{"formula": "dimerized Ge(100)-(2×1) surface with one Cl per dimer atom, after 12.5 O/nm² are adsorbed", "case": "removal of one surface atom as GeCl(g), 1.28 nm² surface cell", "xc": "RPBE//r²SCAN+rVV10", "remark": "not checked against measurements; a rebuilt layer, which a real surface needn't reach; an upper bound", "lowest removal energy found among the sites, with any ligands supplied by the surface [eV]": 2.79}